DFT results

## α-quartz SiO2 (P3221, no. 154), sulfur–zirconium defect pair (S_{O}–Zr_{Si}), charge -1, spin 1/2, about C1 symmetry, nucleus: Si with 3 O at 1.63 Å and 1 S at 2.02 Å, 3.37 Å from the atom with the most spin
HSE06 results
atomic spin population (Voronoi partitioning): 0.052 electrons
local p-channel spin population (PAW-sphere projection): 0.005 electrons
d-orbital spin population in the atom's PAW sphere: 0.006 electrons

## initially bare Mo(100), after adsorbing 10.1 Br per nm², removal of one surface atom as MoBr5(g), 0.79 nm² cell
r²SCAN+rVV10 results
remark: not checked against measurements; an upper bound; r2SCAN+rVV10's magnetism here may be an artefact
lowest removal energy found among the sites, with any ligands supplied by the surface: 7.95 eV

## bare, unpassivated NiSi(010) (space group No. 62, Pnma setting, b shortest), N atom (bonded to 2 C and W, and to Si of the surface; one of 2 alike) of intact adsorbed W(NtBu)2(NMe2)2, surface coverage 0.44 nm⁻²
r²SCAN+rVV10 results
remark: the thin slab distorts; the surface is metastable, as it has a lower form; partly dissociated, with a bond stretched by over 18%
shortest N–C bond length: 1.46 Å
length of the longest nitrogen–carbon bond: 1.48 Å
d(N–W): 2.34 Å
nitrogen–silicon bond distance to the surface: 1.82 Å
height along the surface normal, measured from the adsorbate-free slab's topmost heavy atom: 1.9 Å

## ScAl3 (Pm-3m, no. 221), suspended 2.03 nm diameter [110]-oriented nanowire, longitudinal transport at 300 K, one 110-atom Al82Sc28 unit per period
PBEsol on rescaled r²SCAN geometries results
remark: not checked against measurements; a slightly lower magnetic state may exist
G_ball (ΔE_F = -0.2 eV): 14.4 G₀
G_ball (ΔE_F = -0.1 eV): 14.9 G₀
G_ball (ΔE_F = +0.1 eV): 12.9 G₀
G_ball (ΔE_F = +0.2 eV): 10.8 G₀

## amorphous InGaZnO4 (cooled at 270 K/ps), O atom (bonded to 1 In, 1 Ga and 1 Zn; 1.62 Å from the defect) at interstitial H (charge -1; as a hydroxyl; nearest metals In at 2.4 Å, In at 2.6 Å, Zn at 2.6 Å, Zn at 2.8 Å and Ga at 2.9 Å)
HSE06 on r²SCAN geometries results
remark: such values missed their lab check; a learned potential made the glass; it may ionize in a larger cell; metals trap two of the electrons, and in HSE06 such forms are almost never as stable as charge +1; includes a lasting rearrangement of the glass
¹⁷O quadrupolar coupling constant C_Q: 2.27 MHz

## bilayer of GaSe-type GaInSe2 (Se-In-Ga-Se from the bottom) on ZrSe2 in AbC AccA stacking, anion positions in capital letters, lowest plane first, strained to remove the lattice mismatch
rev-vdW-DF2 with spin-orbit coupling results
remark: not checked against measurements
zone-center VBM energy with the top-side vacuum level set to zero: -5.451 eV
projected weight of the highest-energy valence band state on layer 1 from the bottom: 94 %
projected weight of the highest-energy valence band state on layer 2 from the bottom: 6 %
M-valley conduction band edge E_c relative to the vacuum level on the upper side: -5.011 eV
CBM weight on layer 1 from the bottom: 99 %
CBM weight on layer 2 from the bottom: 1 %

## the product complex of the gas-phase ligand exchange RuCl4 + Al(C2H5)3 → Ru(C2H5)Cl3 + Al(C2H5)2Cl, singlet
ωB97X-D3(BJ) results
remark: a ground state's spin is unsure
entropy relative to the separated reactants at 298 K and 1 bar: -202.8 J/(mol K)

## the reaction Ni(tmeda)Cl* → Ni(tmeda)* + Cl* on Ni(111), tmeda: tetramethylethylenediamine
rev-vdW-DF2 results
remark: this method missed its lab check
activation energy (E_a) relative to the adsorbed reactant state: 0.06 eV

## reaction Zr(N(CH3)2)3Cp(g) + 9/2 SiH2Cl2(g) → ZrSi2(s) + 3 CH3NCH2(g) + 5/2 SiCl2(g) + 5/2 C2H4(g) + 3/2 H2(g) + 4 HCl(g)
r²SCAN+rVV10//rev-vdW-DF2 results
remark: this method missed its lab check, putting depositions too far uphill
ΔE_rxn (electronic): 11.86 eV
ΔG at 200 °C with each gas at 1 bar: 5.86 eV
ΔG at 300 °C with each gas at 1 bar: 4.70 eV
ΔG at 400 °C with each gas at 1 bar: 3.55 eV

## HfO2 (Pca21), N on O's site next to interstitial H, charge -1, spin 1/2, on the O site with 3 Hf at a mean 2.10 Å, about C1 symmetry, nucleus: Hf with 7 O at 2.06 to 2.22 Å, 3.54 Å from the atom with the most spin
DD-PBE0 on HSE06 geometries results
remark: this charge is never the stable one; the electron may be partly the host's own
atomic spin population (Voronoi partitioning): 0.022 electrons

## hydroxylated α-Al2O3(0001), with 15.3 bridging OH per nm², C atom (in a molecule with no bond to the surface; bonded to 3 H and C; one of 8 alike) of intact adsorbed Hf(NEt2)4, coverage 0.73 per nm²
r²SCAN+rVV10 results
d(C–H): 1.09 Å
C-C bond distance: 1.53 Å
height along the surface normal, measured from the adsorbate-free slab's topmost heavy atom: 3.1 Å

## MgO (Fm-3m), Os on Mg's site, net spin 3 μB at charge +3 and 2 μB at charge +2
DD-r²SCAN results
E(3+/2+) - E_VBM: 2.40 eV
E_CBM - E(3+/2+): 6.23 eV

## diamond cubic Si (Fd-3m, no. 227), gold–sulfur defect pair (Au_{Si}–S_{Si}), charge 0, spin 1/2, about Cs symmetry, nucleus: Si with 4 Si at 2.35 to 2.36 Å, 5.86 Å from the atom with the most spin, mean of 2 alike
HSE06 results
remark: the isotropic part lacks core polarization
eigenvalue of A(²⁹Si) closest to zero: -8.69 MHz
²⁹Si A-tensor principal component of second-largest magnitude: -8.93 MHz
largest-magnitude principal component of A(²⁹Si): -14.5 MHz

## clean AlSb(110) surface, reaction H2S(g) → SH* + H* (dissociative adsorption; SH goes to the Al atom and H to the Sb atom) at two bonded surface atoms (bare Al and bare Sb), periodic surface cell, 1.61 nm²
r²SCAN+rVV10 results
change in activation energy on including ZPE, with the adsorbed state as the initial state: -0.11 eV
zero-point correction to E_TS, with the separated reactants as the zero of energy: -0.04 eV
ZPE correction to the adsorption energy of the unreacted adsorbed state: 0.07 eV
ΔE_ZPE of the product state, referenced to the separated reactants: 0.01 eV

## a single Mn adatom on Zn(0001)
r²SCAN+rVV10 results
remark: functionals disagree on its spin
d_min(adatom–Zn) at the saddle point of the lowest-energy hopping path: 2.64 Å
h_TS of the easiest hop (zero at the clean surface's outermost atom): 2.09 Å
q_Bader at the saddle point of the easiest hop: 0.39 e
adatom local spin magnetic moment, magnitude, by Hirshfeld analysis at the saddle of the minimum-barrier hop: 5.20 Bohr magnetons

## hexagonal La2O3, cobalt atom occupying a lanthanum lattice site (Co_{La}), charge +1, spin 5/2, about C3v symmetry, nucleus: Co with 4 O at 1.79 to 1.84 Å, part of the defect and with the most spin
r²SCAN on HSE06 geometries results
remark: not checked against measurements
cobalt-59 electric quadrupole coupling constant eQV_zz/h: 72.8 MHz

## a shorted capacitor of polar (Pca21) Hf0.5Zr0.5O2 (001) between O-ended IrO2(100) electrodes, 8 cation planes thick, ordered alloy, rutile IrO2 strained to fit the film, abrupt single-domain model, polarization counted from cubic fluorite, with 1/2 O removed and 1/2 F added for each outermost cation at its top interface, polarized away from the top interface, at the interface that the polarization points toward
r²SCAN+rVV10 results
remark: not checked against measurements; the film reconstructed here
interfacial separation (outermost film cations to first electrode plane): 1.51 Å
rumpling of the electrode's first atomic plane: 0.51 Å
electrode Bader charge (half nearest the interface): -2.32 e/nm²
average Bader charge of the film's outermost O atoms: -1.14 e
maximum vertical offset Δz of the film's O from its outermost cations (positive toward the electrode): 1.24 Å

## Ti5Si3 (P63/mcm, no. 193), additional atom of germanium, on a Si site, having kicked out the Si atom
r²SCAN results
μ(Ge): 0 Bohr magnetons
defect relaxation volume: 14.6 Å³
shortest Ge-Ti interatomic distance: 2.61 Å
shortest Ge-Si interatomic distance: 3.01 Å

## dissociation of SiHBr* into SiH* and Br* on the Si-terminated HfSi(210) surface (lattice parameters b < c < a)
r²SCAN+rVV10//rev-vdW-DF2 results
remark: the same calculation in rev-vdW-DF2 missed its lab check
activation energy (E_a) relative to the adsorbed reactant state: 0.05 eV

## interstitial Zn near the interface of amorphous Al2O3 on amorphous InGa3Zn2O8, 5.8 Å into the amorphous InGa3Zn2O8 from interface 1, bonded to 3 O at charge +2
TASK results
remark: one site in one model; shallow levels aren't counted
Fermi-level-independent charge state in the band gap of amorphous InGa3Zn2O8: 2 e

## CH3NCH adsorbed on Al/Cu-terminated θ-CuAl2(101)
rev-vdW-DF2 results
shortest interfacial C–Al bond, adsorbate C to surface Al: 2.02 Å
shortest interfacial C–Cu bond, adsorbate C to surface Cu: 2.15 Å
shortest interfacial N–Al bond, adsorbate N to surface Al: 1.93 Å
C–H bond length in the adsorbate: 1.10 Å
d_max(C-N) within the adsorbate: 1.47 Å

## tetragonal TiSrO3, ruthenium atom occupying a titanium lattice site (Ru_{Ti}), charge -1, spin 1/2, about C4h symmetry, nucleus: O with 2 Ti at 1.93 to 1.99 Å and 2 Sr at 2.67 to 2.68 Å, 4.47 Å from the atom with the most spin, mean of 4 alike
r²SCAN on HSE06 geometries results
remark: some of the distortion may be the host's own
nuclear quadrupole coupling constant of ¹⁷O: -0.90 MHz
atomic spin population (Voronoi partitioning): 0.004 electrons

## InAlP2:Si (P-4m2, [Si] = 6.8×10²⁰ cm⁻³, 6.25% of In sites), ordered alloy phase, periodic dopants in the neutral charge state, undoped r2SCAN lattice vectors, spin-orbit effects omitted
TASK on r²SCAN geometries results
remark: not checked against measurements; the band edge that is followed isn't the host's outermost in this method
computed band gap of the pristine host: 2.574 eV

## p(2×2) asymmetric-dimer phase of clean Si0.5Ge0.5(100), surface Si atom (bonded to 3 Ge, and to N of the adsorbate; 0.4 Å below the adsorbate-free surface's top heavy atom) beside intact adsorbed HfCp(NMe2)3, surface coverage 0.82 nm⁻²
r²SCAN on r²SCAN+rVV10 geometries results
remark: one random arrangement of the alloy; partly dissociated, with a bond stretched by over 18%; at best metastable, as a reacted form is lower
ground-state Bader charge of Si: 0.82 e
Q_Bader of Si (final state, incl. core-hole charge): 0.14 e

## amorphous In2O3, In atom (bonded to 5 O; 3.13 Å from the defect) at interstitial H (charge -1; as H on metal; nearest metals In at 1.8 Å, In at 2.0 Å, In at 2.9 Å, In at 3.1 Å and In at 3.1 Å)
r²SCAN results
remark: such values missed their lab check, which had only other elements; a learned potential made the glass; usually not the lowest form at this charge; includes a lasting rearrangement of the glass
quadrupole coupling constant C_Q of ¹¹⁵In: 195 MHz
asymmetry parameter of the nuclear quadrupole interaction: 0.65

## O vacancy near the interface of a SiO2 layer on the polar faces of Al0.25Ga0.75N, 3.0 Å into the amorphous SiO2 from interface 1, the metal face, (0001), of Al0.25Ga0.75N against SiO2, total charge 0, reaction: Si-Si + H2 → Si-H + H-Si
r²SCAN results
remark: one path at one site in one model; only H's modes are counted, with one too many at the saddle; not checked against measurements
zero-point vibrational energy (ZPVE) correction to the forward barrier height, with H: -0.086 eV
forward-barrier shift from zero-point motion with deuterium: -0.061 eV
ΔZPE‡_rev (H): -0.108 eV
ΔZPE‡_rev (D): -0.076 eV
zero-point vibrational energy (ZPVE) correction to the energy of reaction, with H: 0.022 eV
ZPE correction to ΔE_rxn with D in place of H: 0.016 eV

## wurtzite ZnO (P63mc, no. 186), silicon–hydrogen defect pair (Si_{Zn}–H_{i}), net magnetization 1 μB (q = +2), 0 μB (q = +1)
r²SCAN results
remark: one charge is never the lowest (negative U); the pair isn't bound at some charges; from an extrapolated curve; such barriers missed their lab check, and real ones can be far lower
Marcus barrier height for electron trapping at the defect with charge +2: 0.00 eV
non-radiative hole-capture barrier by Marcus theory, starting from charge state +1: 0.11 eV

## reaction (CH3)2NNH2* → N(CH3)2* + NH2* on Rh(111) precovered with 1.3 hfac per nm², 1.57 nm² cell, hfac: hexafluoroacetylacetonate
harmonic transition-state theory on optB88-vdW//rev-vdW-DF2 results
remark: the same calculation in rev-vdW-DF2 missed its lab check on clean surfaces' barriers; any barrier to entering the layer is left out; may be too fast, as any rise to the separated fragments isn't counted
log10 of the reactive sticking probability at 300 °C, assuming no blocking by the layer: 0.0

## 4-atom bismuth nucleus on the clean InP(110) surface, unreacted adsorbed state
PBEsol results
remark: the same calculation in r2SCAN+rVV10 missed its lab check
energy difference between heaped or upright and flat-lying structures (former minus latter): 0.43 eV

## zircon-type HfSiO4, silicon–vacancy defect pair (Si_{Hf}–V_{Hf}), charge -1, spin 1/2, about C1 symmetry, nucleus: Hf with 8 O at 2.10 to 2.26 Å, 4.55 Å from the atom with the most spin
PBEsol on HSE06 geometries results
remark: the isotropic part lacks core polarization
A_iso(¹⁷⁷Hf): -1.23 MHz
dipolar ¹⁷⁷Hf hyperfine coupling constant T (A∥ = a_iso + 2T): -0.07 MHz

## β-Si3N4 (P63/m), C on N's site next to Si on N's site, charge -1, spin 1/2, on the N site with 3 Si at a mean 1.73 Å and the N site with 3 Si at a mean 1.73 Å, about C1 symmetry
r²SCAN on HSE06 geometries results
remark: this charge is never the stable one
N↑ − N↓ summed over all C atoms: 0.09 electrons
N↑ − N↓ summed over all N atoms: 0.27 electrons
N↑ − N↓ summed over all Si atoms: 0.64 electrons

## gas-phase abstraction Ni(EtCp)2 + F → Ni(cyclo[C(CHCH3)CHCHCHCH])(EtCp) + HF
ωB97X-D3(BJ) results
net atomic charge of Ni in the first product by Hirshfeld partitioning: 0.18 e
interatomic distance R(F-H) of the newly created bond in the second product: 0.93 Å
Mayer bond order between the newly bonded F and H atoms in the second product: 0.97
Hirshfeld atomic charge of F in the second reaction product: -0.22 e